Calculated properties

[HSE06 on r2SCAN geometries] low-density a-InGaZnO₄ model with ρ = 5.53 g·cm⁻³, O atom (bonded to 2 In and 1 Ga; to 2 In, 1 Ga and 1 Zn without the defect; 3.00 Å from the defect) at interstitial H (charge +1; as a hydroxyl; nearest metals In at 2.6 Å, In at 2.7 Å, Zn at 2.8 Å, Zn at 3.0 Å and In at 3.1 Å) (remark: such values missed their lab check; a learned potential made the glass): quadrupole coupling C_Q of ¹⁷O = 6.45 MHz
[r2SCAN with semicore states] amorphous 2:2:1 indium-gallium-zinc oxide, O atom (bonded to 1 In and 2 Ga at 1.87 to 2.14 Å), sample 3, generated by quenching, no defect introduced (remark: such values missed their lab check; a learned potential made the glass): quadrupole coupling C_Q of ¹⁷O = 5.23 MHz
[HSE06 on r2SCAN geometries] amorphous 10:1:1 indium-gallium-zinc oxide, O atom (bonded to 4 In; 3.26 Å from the defect) at an O vacancy (charge +2; the missing O was bonded to 2 In, 1 Ga and 1 Zn; nearest metals Zn at 1.9 Å, In at 2.3 Å, In at 2.5 Å, Ga at 2.5 Å and Ga at 3.6 Å) (remark: such values missed their lab check; a learned potential made the glass): quadrupole coupling C_Q of ¹⁷O = -3.36 MHz
[HSE06 on r2SCAN geometries] amorphous In-Ga-Zn oxide (In:Ga:Zn = 4:1:1), O atom (bonded to 1 In, 1 Ga and 1 Zn at 1.87 to 2.12 Å), defect-free, quenched sample 1 (remark: such values missed their lab check; a learned potential made the glass): quadrupole coupling C_Q of ¹⁷O = 4.14 MHz
[HSE06 on r2SCAN geometries] amorphous 1:2:1 indium-gallium-zinc oxide, O atom (bonded to 3 Ga; 2.89 Å from the defect) at an O vacancy holding one H (charge -1; as H on metal; the missing O was bonded to 1 In, 2 Ga and 1 Zn; nearest metals Ga at 1.6 Å, In at 1.8 Å, Ga at 2.1 Å, Zn at 2.6 Å and Zn at 3.6 Å) (remark: such values missed their lab check; a learned potential made the glass; metals trap two of the electrons, and in HSE06 such forms are almost never as stable as charge +1): quadrupole coupling C_Q of ¹⁷O = 5.87 MHz
[r2SCAN with semicore states] gallium zinc oxide (amorphous, 1 Ga per 5 Zn), O atom (bonded to 1 Ga and 2 Zn at 1.80 to 1.91 Å), sample 1, generated by quenching, no defect introduced (remark: such values missed their lab check; a learned potential made the glass; the sign means little, as η is near 1): quadrupole coupling C_Q of ¹⁷O = -2.50 MHz
[r2SCAN meta-GGA] amorphous 1:3:6 indium-gallium-zinc oxide, O atom (bonded to 1 In and 3 Zn; 3.73 Å from the defect) at an O vacancy holding one H (charge +1; as H on metal; the missing O was bonded to 1 In, 1 Ga and 2 Zn; nearest metals Ga at 1.9 Å, Zn at 2.0 Å, Zn at 2.4 Å, In at 2.8 Å and Zn at 3.6 Å) (remark: such values missed their lab check; a learned potential made the glass): quadrupole coupling C_Q of ¹⁷O = -2.59 MHz, field-gradient asymmetry η = 0.45
[r2SCAN with semicore states] amorphous In-Ga-Zn oxide (In:Ga:Zn = 5:1:6), O atom (bonded to 2 In and 2 Zn at 1.93 to 2.25 Å), defect-free, quenched sample 1 (remark: such values missed their lab check; a learned potential made the glass): quadrupole coupling C_Q of ¹⁷O = 2.19 MHz
[HSE06 on r2SCAN geometries] indium zinc oxide (amorphous, 1 In per 3 Zn), O atom (bonded to 1 In and 2 Zn; 3.53 Å from the defect) at interstitial H (charge -1; as H on metal; nearest metals In at 2.0 Å, In at 2.1 Å, Zn at 2.4 Å, Zn at 2.6 Å and Zn at 2.7 Å) (remark: such values missed their lab check; a learned potential made the glass; usually not the lowest form at this charge): quadrupole coupling C_Q of ¹⁷O = 3.97 MHz
[r2SCAN meta-GGA] amorphous Ga₂O₃, O atom (bonded to 2 Ga; 3.16 Å from the defect) at an O vacancy (charge 0; the missing O was bonded to 4 Ga; nearest metals Ga at 1.4 Å, Ga at 2.0 Å, Ga at 2.1 Å, Ga at 2.2 Å and Ga at 3.4 Å) (remark: such values missed their lab check; a learned potential made the glass): quadrupole coupling C_Q of ¹⁷O = 4.83 MHz, field-gradient asymmetry η = 0.66
[HSE06 on r2SCAN geometries] amorphous 2:1:2 indium-gallium-zinc oxide, O atom (bonded to 3 In and 1 Zn; to 2 In and 2 Zn without the defect; 2.84 Å from the defect) at interstitial H (charge -1; as H on metal; nearest metals Zn at 1.7 Å, In at 1.8 Å, In at 2.4 Å, In at 3.1 Å and Zn at 3.6 Å) (remark: such values missed their lab check; a learned potential made the glass; usually not the lowest form at this charge): quadrupole coupling C_Q of ¹⁷O = 3.16 MHz
[r2SCAN meta-GGA] indium zinc oxide (amorphous, 1 In per 5 Zn), O atom (bonded to 4 Zn; 3.41 Å from the defect) at an O vacancy holding two H (charge +2; as one H on metal and a hydroxyl; the missing O was bonded to 3 In; nearest metals In at 2.1 Å, In at 2.2 Å, In at 2.9 Å, Zn at 3.5 Å and In at 3.6 Å) (remark: such values missed their lab check; a learned potential made the glass): quadrupole coupling C_Q of ¹⁷O = -1.29 MHz, field-gradient asymmetry η = 0.59
[HSE06 on r2SCAN geometries] amorphous In-Ga oxide (In:Ga = 3:1), O atom (bonded to 4 In; 2.81 Å from the defect) at interstitial H (charge +1; as a hydroxyl; nearest metals In at 2.5 Å, In at 2.7 Å, In at 2.7 Å, In at 2.9 Å and In at 3.2 Å) (remark: such values missed their lab check; a learned potential made the glass): quadrupole coupling C_Q of ¹⁷O = 4.12 MHz
[LAK on r2SCAN geometries] amorphous 3:1:1 indium-gallium-zinc oxide, O atom (bonded to 3 In and 1 Ga at 1.83 to 2.33 Å), sample 4, generated by quenching, no defect introduced (remark: such values missed their lab check; a learned potential made the glass): quadrupole coupling C_Q of ¹⁷O = -2.82 MHz
[LAK on r2SCAN geometries] amorphous 2:3:1 indium-gallium-zinc oxide, O atom (bonded to 2 Ga and 1 Zn at 1.84 to 1.98 Å), sample 2, generated by quenching, no defect introduced (remark: such values missed their lab check; a learned potential made the glass): quadrupole coupling C_Q of ¹⁷O = 5.63 MHz
[LAK on r2SCAN geometries] amorphous 1:1:2 indium-gallium-zinc oxide, O atom (bonded to 1 In and 2 Zn; 2.88 Å from the defect) at interstitial H (charge -1; as H on metal; nearest metals Zn at 1.7 Å, In at 2.0 Å, Zn at 2.5 Å, Ga at 3.1 Å and Zn at 3.1 Å) (remark: such values missed their lab check; a learned potential made the glass; usually not the lowest form at this charge; the sign means little, as η is near 1): quadrupole coupling C_Q of ¹⁷O = -4.10 MHz
[HSE06 on r2SCAN geometries] amorphous 1:1:4 indium-gallium-zinc oxide, O atom (bonded to 4 Zn; 3.37 Å from the defect) at interstitial H (charge -1; as H on metal; nearest metals Zn at 1.6 Å, Zn at 1.9 Å, Zn at 2.6 Å, Zn at 2.8 Å and Zn at 2.9 Å) (remark: such values missed their lab check; a learned potential made the glass; usually not the lowest form at this charge; includes a lasting rearrangement of the glass): quadrupole coupling C_Q of ¹⁷O = 3.07 MHz
[r2SCAN meta-GGA] amorphous 3:1:2 indium-gallium-zinc oxide, O atom (bonded to 2 In and 2 Zn at 2.01 to 2.19 Å), sample 6, generated by quenching, no defect introduced (remark: such values missed their lab check; a learned potential made the glass): quadrupole coupling C_Q of ¹⁷O = 2.41 MHz, field-gradient asymmetry η = 0.82
[r2SCAN meta-GGA] amorphous 4:2:3 indium-gallium-zinc oxide, O atom (bonded to 4 In; 3.21 Å from the defect) at an O vacancy holding two H (charge +2; as one H on metal and a hydroxyl; the missing O was bonded to 3 In and 1 Zn; nearest metals In at 2.0 Å, Zn at 2.1 Å, In at 2.3 Å, In at 2.7 Å and Ga at 3.1 Å) (remark: such values missed their lab check; a learned potential made the glass; the sign means little, as η is near 1): quadrupole coupling C_Q of ¹⁷O = 1.73 MHz, field-gradient asymmetry η = 0.93